Calculated properties

r2SCAN+rVV10 predicts that Pm-3m ScPd3(100) on Fm-3m Co(100) has a work of separation (WoS) of 3.56 J m⁻², a shortest nearest-neighbour distance across the interface of 2.48 Å and a work function of ScPd3 minus that of Co of 0.350 eV. r2SCAN+rVV10 with HSE06 band edges gives a CaI2/PtSe2 van der Waals heterostructure a CBO (CaI2 relative to PtSe2) of 1.65 eV. r2SCAN+rVV10 with HSE06 band edges gives the tetragonal ZrO2(101)/ε-GaSe(0001) interface a VBO (ZrO2 relative to GaSe) of -1.92 eV and a CBO (ZrO2 relative to GaSe) of 1.99 eV. DFT (r2SCAN) gives HfRh in contact with a-SiO2 (remark: a learned potential made the glass) an effective work function (EWF) of 4.06 eV, a vacuum work function of the electrode cleaved from the insulator of 3.64 eV and an unrelaxed work of adhesion of 2.13 J m⁻². r2SCAN+rVV10 gives CsCl-type YbIn(100)/orthorhombic Sr3GeO(010) a shortest nearest-neighbour distance across the interface of 2.10 Å and an interfacial dipole of 1.79 eV. r2SCAN+rVV10 gives Pnma PtSi(101) on P4/mmm FePd(100) a work of separation (WoS) of 3.42 J m⁻², a shortest nearest-neighbour distance across the interface of 2.38 Å and a work function of PtSi minus that of FePd of 1.14 eV. r2SCAN+rVV10 with HSE06 band edges gives a LaOI/WTeS van der Waals heterostructure (remark: this method failed a lab check: barrier for holes) a VBO (WTeS relative to LaOI) of 0.968 eV. r2SCAN+rVV10 with HSE06 band edges predicts that an InOCl/antimonene van der Waals heterostructure (remark: this method failed a lab check: barrier for holes) has a VBO (antimonene relative to InOCl) of 3.73 eV. r2SCAN+rVV10 with HSE06 band edges gives a GeH/ZrNCl van der Waals heterostructure a CBO (GeH relative to ZrNCl) of 1.35 eV. In the lab, Ni2Si on Si shows a Schottky barrier for electrons of 0.66 eV (earlier reports, (111) and (100) substrates). r2SCAN with HSE06 band edges predicts that the Si(111)–Ni2Si interface has an n-type SBH of 0.314 eV and a p-type SBH of 0.805 eV. r2SCAN+rVV10 with HSE06 band edges predicts that the trigonal CaZn2As2(0001)/cubic GaAs(111)B interface has a VBO (CaZn2As2 relative to GaAs) of 0.795 eV and a CBO (CaZn2As2 relative to GaAs) of 0.703 eV. HSE06+SOC gives GaAsSb (Sb fraction 0.8125)/GaSb, (001) orientation, at the in-plane lattice constant of GaAs0.1875Sb0.8125 a CBO (GaSb relative to GaAs0.1875Sb0.8125) of 0.257 eV, a VBO (GaAs0.1875Sb0.8125 relative to GaSb) of -0.144 eV, a calculated bandgap of GaAs0.1875Sb0.8125 of 0.549 eV and a calculated bandgap of GaSb of 0.662 eV. r2SCAN+rVV10 gives CuPd(110) deposited on Ta-terminated TaN(10−12) (tungsten carbide structure) an interfacial cleavage energy of 4.07 J m⁻², an interfacial work of adhesion (bounded above by 2γ of the metal) of 3.90 J m⁻², an angle of contact of 0 degrees and an interfacial separation of 1.86 Å. r2SCAN+rVV10 gives fcc Au(100)/orthorhombic RuSb2(101) a shortest nearest-neighbour distance across the interface of 2.67 Å and an interfacial dipole of 0.412 eV. DFT (r2SCAN) gives the CdTe(001)–WSi2 interface an energy per unit interface area of 2.05 J m⁻². r2SCAN+rVV10 gives hexagonal ZnO(0001)A/hexagonal WSe2(0001) a work of separation (WoS) of 0.545 J m⁻², a shortest nearest-neighbour distance across the interface of 2.76 Å and an interfacial dipole of 0.547 eV. r2SCAN+rVV10 with HSE06 band edges predicts that the half-Heusler YNiSb(110)/pyrochlore Ca2Nb2O7(110) interface has a VBO (YNiSb relative to Ca2Nb2O7) of 2.86 eV and a CBO (YNiSb relative to Ca2Nb2O7) of 0.332 eV. r2SCAN+rVV10 predicts that cubic YMg(100)/orthorhombic Gd3GaO6(110) has a shortest nearest-neighbour distance across the interface of 2.03 Å and an interfacial dipole of 1.04 eV. r2SCAN+rVV10 with HSE06 band edges predicts that MoSSe on Bi2Te3 has a CBO (MoSSe relative to Bi2Te3) of 1.36 eV. r2SCAN+rVV10 predicts that tetragonal AgGaS2(101)/cubic InP(100) has a work of separation (WoS) of 0.883 J m⁻², a shortest nearest-neighbour distance across the interface of 2.14 Å and an interfacial dipole of 1.28 eV. r2SCAN+rVV10 predicts that cubic TbHg(111)/layered LiNbO2(0001) has a shortest nearest-neighbour distance across the interface of 2.41 Å. r2SCAN+rVV10 with HSE06 band edges predicts that the tetragonal MgF2(110)/cubic CdSe(110) interface has a VBO (MgF2 relative to CdSe) of -5.17 eV and a CBO (MgF2 relative to CdSe) of 3.07 eV. r2SCAN+rVV10 with HSE06 band edges gives the cubic RbHgF3(110)/tetragonal CuInSe2(110) interface a VBO (RbHgF3 relative to CuInSe2) of -1.40 eV and a CBO (RbHgF3 relative to CuInSe2) of 0.0815 eV. r2SCAN+rVV10 predicts that Cr(110) deposited on Ga2O3(100) (β-gallia structure) has an interfacial separation of 1.95 Å. HSE06 with r2SCAN's spin-orbit shift gives ZrSeS on MoTe2 a calculated bandgap of MoTe2 of 1.37 eV and a calculated bandgap of ZrSeS of 1.38 eV. r2SCAN+rVV10 predicts that fcc Ag(111)/Mn5Si3-type Y5Si3(10-10), fit 4 has a work of separation (WoS) of 2.27 J m⁻², a shortest nearest-neighbour distance across the interface of 2.50 Å and a work function of Ag minus that of Y5Si3 of 0.163 eV. r2SCAN+rVV10 gives CrB-type TaB(010)/β-Ag2MoO4(110) (remark: this method failed a lab check: work of separation) a work of separation (WoS) of 3.81 J m⁻². r2SCAN+rVV10 with HSE06 band edges predicts that the cubic Y2O3(110)/zinc-blende ZnTe(110) interface has a VBO (Y2O3 relative to ZnTe) of -1.63 eV and a CBO (Y2O3 relative to ZnTe) of 2.02 eV. r2SCAN+rVV10 gives hexagonal Zr(0001)/α-Ga(100) a work of separation (WoS) of 3.16 J m⁻², a shortest nearest-neighbour distance across the interface of 2.73 Å and a work function of Zr minus that of Ga of -0.179 eV. r2SCAN+rVV10 gives monoclinic HfS3(001)/tetragonal Ca4Sb2O(001) a work of separation (WoS) of 0.469 J m⁻², a shortest nearest-neighbour distance across the interface of 2.80 Å and an interfacial dipole of 0.935 eV. r2SCAN+rVV10 gives a Mg(OH)2/BiTeI van der Waals heterostructure an E_b of 11.2 meV/Å², an interlayer spacing of 2.56 Å and an interfacial dipole of -0.118 eV. r2SCAN+rVV10 predicts that tetragonal ZrO2(001)/orthorhombic Ca3VN3(100) has a work of separation (WoS) of 1.53 J m⁻², a shortest nearest-neighbour distance across the interface of 2.05 Å and an interfacial dipole of 1.80 eV.